Calculated properties

Q: What does r²SCAN with spin–orbit coupling give for Ru2FeGa in P4/mmm?
A: The m_L(Fe) with spins along the a direction is 0.056 μB.

Task: estimate the r²SCAN with spin–orbit coupling result for P14 Sn1 Zn1 in Pnma (remark: The undoped crystal's own electrons and holes change the coefficient by 10 μV/K or more up to 10¹⁸ per cm³ at 900 K, and the second set's often at heavier doping and lower temperature too. Those values hang on the gap, and on giving electrons and holes the same relaxation time. r2SCAN usually makes a gap too narrow. In the DFT code and without spin-orbit coupling, HSE06 gives these bands a gap of 1.88 eV).
Answer: Seebeck coefficient along b at zero doping and T = 600 K -787 μV/K and intrinsic S_cc(600 K) -124 μV/K

Q: What does r2SCAN meta-GGA give for Ga1 Pt2 Sc3 in P4/mmm?
A: The platinum electric field gradient (V_zz) is -3.92 ×10²¹ V/m² and the electric field gradient asymmetry η at the platinum nucleus is 0.00.

Q: What does r²SCAN with spin–orbit coupling give for free holes in Se2 W1 in P63mc (remark: The undoped crystal's own electrons and holes change the coefficient by 10 μV/K or more up to 10¹⁸ per cm³ at 900 K, and the second set's often at heavier doping and lower temperature too. Those values hang on the gap, and on giving electrons and holes the same relaxation time. r2SCAN usually makes a gap too narrow. HSE06 gives these bands a gap of 1.46 eV)?
A: The highest power factor normalised by the relaxation time at room temperature with a Seebeck coefficient of magnitude no less than 100 microvolts per K is 8.9 ×10¹⁰ W/(m K² s).

Task: estimate the r2SCAN meta-GGA result for Ag1 Ba1 Ge1 Li1 S4 in I-4.
Answer: rms atomic displacement of lithium per Cartesian direction at 298 K 0.150 angstrom, rms atomic displacement of silver per Cartesian direction at 298 K 0.169 angstrom, rms atomic displacement of barium per Cartesian direction at 298 K 0.106 angstrom, rms atomic displacement of germanium per Cartesian direction at 298 K 0.093 angstrom and rms atomic displacement of sulfur per Cartesian direction at 298 K 0.109 angstrom

Task: estimate the r²SCAN with HSE06 band edges result for Mg on In's site in InGa3O6 in P-1 (in the growth that favours it most) (remark: further charges may be stable).
Answer: defect formation energy at mid-gap 1.31 eV

Q: What does r2SCAN meta-GGA give for Al1 Ga1 O3 in Pna21?
A: The refractive index for polarisation parallel to the a-axis is 1.870, the refractive index n_b (E ∥ b) is 1.864 and the n (E ∥ c) is 1.839.

Task: estimate the HSE06 hybrid DFT result for As migration by the vacancy mechanism in Si2N2O in Cmc21 (orthorhombic, on N's site, paired with a vacancy of N, charge +1) (remark: Of the many placings with an O atom on a site of N, only 15 close ones were among the starts; Another path has a saddle only 0.04 eV above this one's top, with an r2SCAN gap of just 0.7 eV).
Answer: E_m in the (1 0 0) plane 5.40 eV and highest transition-state energy among solute hops 4.25 eV

Q: What does r2SCAN meta-GGA give for Co2 Mg1 Nb2 in P4/mbm?
A: The average spin moment per Co atom including induced moments is 0.59 μB.

Q: What does r²SCAN with HSE06 band edges give for N on O's site in La3AlO6 in Cmc21 (site 4a at 0 0.45 0.69, in the growth that favours it most) (remark: further charges may be stable)?
A: The defect formation energy of the +1 charge state for E_F at the valence band edge is 0.38 eV.

Task: estimate the r²SCAN with HSE06 band edges result for aluminum replacing zirconium in Hf1 O8 Zr3 in I-42m (Wyckoff site 2b, x = 0, y = 0, z = 0.5, growth conditions minimizing the defect formation energy).
Answer: defect formation energy of the +2 charge state for E_F at the valence band edge -0.50 eV and defect formation energy of the +1 charge state for E_F at the valence band edge 0.66 eV

Task: estimate the r²SCAN with spin–orbit coupling result for Ni2 Rh3 W1 in Cmmm.
Answer: W orbital moment for magnetization along the c axis 0.012 μB and m_L(W) with spins along the a direction 0.005 μB

Q: What does r²SCAN with spin–orbit coupling give for Mn1 Ni14 Ta1 in P4/mmm?
A: The Ta orbital moment for magnetization along the c axis is 0.002 μB, the Mn orbital moment for magnetization along the c axis is 0.016 μB, the m_L(Ta) with spins along the a direction is 0.001 μB and the m_L(Mn) with spins along the a direction is 0.019 μB.

Q: What does r2SCAN meta-GGA give for H9 Ir2 Li3 in P63/mmc?
A: The iridium electric field gradient (V_zz) is -21.9 ×10²¹ V/m², the electric field gradient asymmetry η at the iridium nucleus is 0.00, the Ir quadrupolar coupling constant C_Q (absolute value) is 433 MHz and the maximum iridium nuclear quadrupole resonance (NQR) frequency is 216 MHz.

Q: What does GW (G0W0 from r²SCAN) give for BaCuScTe2S in Cmcm?
A: The calculated lowest direct bandgap is 1.72 eV, the calculated energy gap including spin-orbit interaction is 1.21 eV and the calculated spin-orbit-corrected direct band-gap energy is 1.66 eV.

Task: estimate the r²SCAN with spin–orbit coupling result for Hf1 Ni10 Sc1 in Pmmm.
Answer: Hf orbital moment for magnetization along the b axis -0.010 μB